First-principles data

According to r2SCAN+SOC, free holes in Mg2Nb2O7 (space group P-1, no. 2) has a Seebeck coefficient (1e+18 cm⁻³ doping, 300 K) of 682 uV/K, a Seebeck coefficient (1e+19 cm⁻³ doping, 300 K) of 484 uV/K, a Seebeck coefficient (1e+20 cm⁻³ doping, 300 K) of 290 uV/K and a Seebeck coefficient (1e+21 cm⁻³ doping, 300 K) of 130 uV/K.

According to HSE06+SOC, electrons in Zn2TeSe (space group P3m1) has a Seebeck coefficient (1e+18 cm⁻³ doping, 300 K) of -249 uV/K, a Seebeck coefficient (1e+19 cm⁻³ doping, 300 K) of -91 uV/K and a Seebeck coefficient (1e+20 cm⁻³ doping, 300 K) of -25 uV/K.

At the HSE06+SOC level, electron transport in CsBrF6 (caesium hexafluorobromate) (space group R-3, no. 148) (remark: The electrons are so heavy that they may hop rather than move in bands, which the calculation assumes) shows a Seebeck coefficient (1e+18 cm⁻³ doping, 300 K) of -773 uV/K, a Seebeck coefficient (1e+19 cm⁻³ doping, 300 K) of -574 uV/K, a Seebeck coefficient (1e+20 cm⁻³ doping, 300 K) of -376 uV/K and a Seebeck coefficient (1e+21 cm⁻³ doping, 300 K) of -180 uV/K.

According to HSE06+SOC, free holes in ordered In0.125Al0.875N (space group Cm, no. 8) has a Seebeck coefficient (1e+18 cm⁻³ doping, 300 K) of 656 uV/K, a Seebeck coefficient (1e+19 cm⁻³ doping, 300 K) of 460 uV/K, a Seebeck coefficient (1e+20 cm⁻³ doping, 300 K) of 273 uV/K and a Seebeck coefficient (1e+21 cm⁻³ doping, 300 K) of 130 uV/K.

At the HSE06+SOC level, holes in LaAs2P3 (space group P21/m) shows a Seebeck coefficient (1e+18 cm⁻³ doping, 300 K) of 55 uV/K, a Seebeck coefficient (1e+19 cm⁻³ doping, 300 K) of 222 uV/K, a Seebeck coefficient (1e+20 cm⁻³ doping, 300 K) of 124 uV/K and a Seebeck coefficient (1e+21 cm⁻³ doping, 300 K) of 24 uV/K.

According to r2SCAN+SOC, holes in K2BaMo2O8 (space group R-3m) (remark: The holes are so heavy that they may hop rather than move in bands, which the calculation assumes) has a Seebeck coefficient (1e+18 cm⁻³ doping, 300 K) of 718 uV/K, a Seebeck coefficient (1e+19 cm⁻³ doping, 300 K) of 520 uV/K, a Seebeck coefficient (1e+20 cm⁻³ doping, 300 K) of 324 uV/K and a Seebeck coefficient (1e+21 cm⁻³ doping, 300 K) of 148 uV/K.

According to r2SCAN+SOC, electrons in MgAl2Se4 (space group I-4) has a Seebeck coefficient (1e+18 cm⁻³ doping, 300 K) of -412 uV/K, a Seebeck coefficient (1e+19 cm⁻³ doping, 300 K) of -223 uV/K, a Seebeck coefficient (1e+20 cm⁻³ doping, 300 K) of -93 uV/K and a Seebeck coefficient (1e+21 cm⁻³ doping, 300 K) of -33 uV/K.

According to r2SCAN+SOC, electrons in MgZnSe2 (space group R3m) has a Seebeck coefficient (1e+18 cm⁻³ doping, 300 K) of -264 uV/K, a Seebeck coefficient (1e+19 cm⁻³ doping, 300 K) of -100 uV/K and a Seebeck coefficient (1e+20 cm⁻³ doping, 300 K) of -26 uV/K.